Calculated properties

formula & space group & system & functional & remark & vacancy-induced change in total magnetic moment [μ_B] \\
\hline
Sr2Hf3S8 & C2/m & neutral S vacancy & r2SCAN meta-GGA & - & 0.75 \\
strontium zinc tin selenide (SrZnSnSe$_{4}$) & Fdd2 & neutral vacant Zn site (VZn) & r2SCAN meta-GGA & - & 0.00 \\
Ti8C3N2 & C2/m & neutral N vacancy & r2SCAN meta-GGA & - & 0.00 \\
dysprosium magnesium titanium oxide (Dy$_{2}$MgTiO$_{6}$) & P2$_{1}$/c & neutral vacant O site (VO) & r2SCAN meta-GGA & 4f moments left out & 0.00 \\
Ag2HgSiSe3S & Cm & neutral Ag vacancy & r2SCAN meta-GGA & - & 0.00 \\
PaSbO$_{5}$ & C2/c & neutral vacant O site (VO) & r2SCAN meta-GGA & - & 0.00 \\
radium iridium oxide (RaIr$_{2}$O$_{6}$) & P$\bar{3}$1m & neutral vacant O site (VO) & r2SCAN meta-GGA & - & 0.00 \\
MgB$_{9}$N & R$\bar{3}$m & neutral vacant Mg site (VMg) & r2SCAN meta-GGA & - & 0.83 \\
Cu$_{2}$HgSnTeSe$_{3}$ & Cm & neutral vacant Se site (VSe) & r2SCAN+rVV10 & - & 0.00 \\
scandium aluminum oxide (Sc$_{3}$Al$_{5}$O$_{12}$) & Ia$\bar{3}$d & neutral vacant O site (VO) & r2SCAN meta-GGA & - & 0.00 \\
K2NiAs2 & Cmcm & neutral Ni vacancy & r2SCAN meta-GGA & - & 0.00 \\
scandium hafnium nitride (ScHfN$_{2}$) & R$\bar{3}$m & neutral vacant N site (VN) & r2SCAN meta-GGA & - & 0.00 \\